Simulation summary

Nb3Sb [Pm-3n], (210) surface; DFT-PBEsol; surface energy 2.30 J/m2
Ta5Si3N [P63/mcm], (10-10) face; DFT-PBEsol; surface energy 2.61 J/m2
V3O5 [P2/c], (10-1) surface; r²SCAN+U+rVV10; surface energy 1.65 J/m2
CeIn2Bi [P4/mmm], (101) face; DFT-r2SCAN; surface energy 0.68 J/m2